First-principles data

Q: What does HSE06 on r²SCAN geometries give for an O atom (bonded to 1 In and 3 Zn; to 1 In and 4 Zn without the defect; 3.40 Å from the defect) at an O vacancy with one H 3.7 Å away (charge -1; as H on metal; the missing O was bonded to 4 Zn; the metals nearest to the vacant site are Zn at 1.3 Å, Zn at 1.7 Å, Zn at 1.7 Å, Zn at 2.8 Å and In at 3.3 Å) in In-Zn-O in the amorphous phase (In:Zn at. ratio 1:3) (remark: such values missed their lab check; a learned potential made the glass; it may ionize in a larger cell; metals trap two of the electrons, and in HSE06 such forms are almost never as stable as charge +1; includes a lasting rearrangement of the glass)?
A: The quadrupole coupling C_Q of ¹⁷O is 5.50 MHz.

Task: estimate the transition-state theory on RPBE with r²SCAN+rVV10's prefactor result for a single Ni adatom on Pt(111) (remark: the same calculation in r2SCAN+rVV10 missed its lab check on barriers).
Answer: rate per path of hopping in the easiest direction (25 °C) 6.6e+08 s⁻¹, rate per path of hopping in the easiest direction (100 °C) 3.6e+09 s⁻¹, rate per path of hopping in the easiest direction (250 °C) 2.5e+10 s⁻¹ and rate per path of hopping in the easiest direction (400 °C) 7.2e+10 s⁻¹

Task: estimate the ωB97M(2) with measured sublimation enthalpies result for the reaction Co(EtCp)2(g) + 5 CH3CH2OH(g) → Co(s) + 5 CH3CHO(g) + 7 C2H4(g) (remark: the same calculation in ωB97M-V missed its lab check).
Answer: reaction enthalpy at 298 K 7.07 eV

Q: What does r²SCAN-D4//ωB97X-D3(BJ) give for the gas-phase oxidative addition Ir(C2H4)Cp + HBr → IrH(C2H4)CpBr (remark: the same calculation in ωB97M-V missed its lab check on transition metals' reaction enthalpies)?
A: The reaction enthalpy at 298 K is -217.0 kJ/mol.